Calculated properties

## gas-phase dissociative ionization e⁻ + Ge(NMe2) → Ge + NMe2⁺ (rearranged) + 2 e⁻
ωB97M-V//ωB97X-D3(BJ) results
remark: not checked against measurements; an atom's spin-orbit lowering may be too small
thermochemical threshold energy at 0 K: 8.89 eV

## amorphous In-Zn-O with In:Zn = 1:1, In atom (bonded to 5 O; 3.49 Å from the defect) at an O vacancy with one H 4.2 Å away (charge +1; as H on metal; the missing O was bonded to 3 In and 1 Zn; the metals nearest to the vacant site are In at 2.0 Å, In at 2.3 Å, In at 2.5 Å, Zn at 2.6 Å and Zn at 2.6 Å)
HSE06 on r²SCAN geometries results
remark: such values missed their lab check, which had only other elements; a learned potential made the glass
quadrupole coupling C_Q of ¹¹⁵In: -173 MHz

## bare monoclinic-phase HfO$_2$ (001) substrate, C atom (bonded to H, 2 C and Ru; one of 4 alike) of intact adsorbed Ru(EtCp)2, areal coverage of 0.95 per square nanometer
r²SCAN on r²SCAN+rVV10 geometries results
remark: the surface is metastable, as it has a lower form; partly dissociated, with a bond stretched by over 18%; a bond of the surface opens
Bader charge of C (ground state): -0.04 e
Bader charge of C (with the core hole, counting its charge): -1.19 e
adsorbate's gain of Bader electrons with the core hole (which overstates the charge transfer): 0.23
range of the initial-state C 1s shifts over the like atoms (highest less lowest): 0.19 eV

## CH3OH adsorbed on Ru(0001) precovered with 11.8 F per nm², 1.02 nm² cell
rev-vdW-DF2 results
remark: this method missed its lab check on clean surfaces
adsorption energy (negative if bound): -1.43 eV
change in adsorption energy from the clean surface (positive if weaker): -0.67 eV

## SiO$_2$(101) (α-cristobalite, 4.9 single silanols/nm²), band of the O-H stretch of weakly hydrogen-bonded OH bonded to Si (the higher in wavenumber of 2 such; one mode per cell) at the reacting site before the step O-SiMe3* + Sn(NMe2)4 → O-Sn(NMe2)3* + SiMe3(NMe2) (earlier: SiMe3(NMe2) binds at O-H and loses NMe2 as HNMe2), slab model with a cell area of 1.6 nm²
r²SCAN+rVV10 results
remark: such values missed their lab check in r2SCAN+rVV10
harmonic wavenumber: 3760 cm-1
harmonic wavenumber with D in place of H: 2739 cm-1

## tetragonal SrTiO$_3$ in I4/mcm, tetragonal, Hg$_\text{Ti}$, spin state with total moment 1 μB for defect charge +1 and 0 μB for defect charge 0, metastable form of the defect at charge +1
hybrid DFT (HSE06) results
remark: one charge is never the lowest (negative U); depends on the cell's size; may include a distortion of the host itself; such values missed their lab check
relaxation energy (charge +1, from the geometry of charge 0): 0.97 eV
Huang Rhys factor (charge +1, from the geometry of charge 0): 44
effective phonon energy (charge +1, along the +1/0 configuration coordinate): 16 meV
relaxation energy (charge 0, from the geometry of charge +1): 1.08 eV
Huang Rhys factor (charge 0, from the geometry of charge +1): 44
effective phonon energy (charge 0, along the +1/0 configuration coordinate): 19 meV

## the gas-phase silylation NiCl2 + SiH2Cl2 → Ni(SiHCl2)Cl + HCl
transition-state theory with Eckart tunneling on PW6B95-D3(BJ)//ωB97X-D3(BJ) (ωB97X-V for some structures) results
remark: not checked against measurements; needs a change of spin, so may be far slower; another path, which needs no crossing of spins, may set the rate
log10 of the rate constant in cm³ molecule⁻¹ s⁻¹ (100 °C, singlet path, high-pressure limit): -24.0
log10 of the rate constant in cm³ molecule⁻¹ s⁻¹ (200 °C, singlet path, high-pressure limit): -21.8
log10 of the rate constant in cm³ molecule⁻¹ s⁻¹ (300 °C, singlet path, high-pressure limit): -20.3
log10 of the rate constant in cm³ molecule⁻¹ s⁻¹ (400 °C, singlet path, high-pressure limit): -19.2

## C(100)-(2×1):F diamond, singly F-terminated dimer atoms, etch step H(g) → H (on its neighbour C), with the surface's C-C parted (the first reaction of H• near the C-C back bond of (*C)2(*CF)CF), in-plane supercell area: 1.01 nm2
ωB97M-V//r²SCAN+rVV10 results
remark: not checked against measurements
adsorption energy before reaction (negative if bound): 0.01 eV
reaction energy (from the separated reactants to the product): 0.72 eV